orthorhombic HfZrTi4V2Si8 (Cmmm) was studied in PBE, where its D(E) averaged from about 0.4 eV below to about 0.4 eV above EF equals 0.632 states/eV per atom.
Within revTPSS, Nb substituting for Ti in C54 TiSi2 (Fddd) (25% Nb) is found to have a D(E) averaged from about 0.4 eV below to about 0.4 eV above EF of 0.288 states/eV per atom.